orthorhombic HfBi3 [Cmcm, No. 63] by DFT (r2SCAN) => electronic DOS in a window of about ±0.4 eV centered on the Fermi energy 0.517 states/eV per atom, isotropic shear modulus μ (Hill approximation) 25.77 GPa, VRH Young's modulus 67.92 GPa, isotropic Poisson ratio (VRH) 0.318, longitudinal wave speed c_L in a polycrystal 2.846 km s⁻¹, polycrystalline transverse sound velocity 1.471 km s⁻¹
monoclinic Hf3Zr2Ti2N7 [C2/m, No. 12], (001) facet, 13.9 Å film by hybrid DFT (HSE06) => calculated energy gap 0.00 eV
scheelite-type YVO4 [I41/a], Hf substituting for V, 1 in 4 by mTASK => total spin moment per cell 1 μ_B, maximum atom-resolved spin moment 0.217 μ_B
cubic Ca2ScCuO6 [Fm-3m, No. 225] by DFT (r2SCAN) => ρ_calc 4.133 g cm⁻³, avg. NN distance r_NN 2.033 angstrom, unit cell dimension a 7.705 angstrom, average distance from Ca to its 12 nearest neighbors 2.726 angstrom
monoclinic Ba2Sr2HfSnS8 [Pm, No. 6] by DFT-PBEsol (remark: doubtful: the cell and its end members may not have kept one structure) => ΔE_mix vs. P21/m BaSrSnS4 and P21/m BaSrHfS4 0.562 meV/atom
rhombohedral Cu6Al [R-3m, No. 166], (11-20) facet, 6.5 Å film by r2SCAN+D3(BJ)-ATM (remark: doubtful) => electronic DOS in a window of about ±0.2 eV centered on the Fermi energy 0.191 states/eV per atom
orthorhombic Fe11Co2Pt2Ni [Pmm2, No. 25] by mBEEF => electronic DOS in a window of about ±0.4 eV centered on the Fermi energy 0.658 states/eV per atom, spin polarisation near the Fermi level -57.81 %, maximum atom-resolved spin moment 3.077 μ_B
Sb4SeTe5, nanosheet by HSE06@PBE => electron affinity (EA) 4.08 eV
orthorhombic YHfCu10 [Pmmm, No. 47], neutral antisite hafnium on the copper sublattice (Hf(Cu)) (site 3 of 5), 24-atom cell, from the pure elements by MACE-MPA-0 (machine-learned potential) => defect formation enthalpy ΔH_f 0.85 eV
trigonal Sn4GeSe10 [P-3m1, No. 164], neutral selenium-site vacancy (V(Se)) (site 5 of 5), 45-atom cell by r2SCAN+D3(BJ) => avg. 1NN radial relaxation around the defect (+ outward, − inward) 0.054 angstrom, largest displacement of a host atom 0.590 angstrom
orthorhombic Pt5Cu [Cmmm, No. 65] by MS-PBEl => electronic DOS in a window of about ±0.4 eV centered on the Fermi energy 1.051 states/eV per atom
GeSSe [Pmm2], sheet, 2 layers by rVV10 => cleaving energy 0.37 J/m2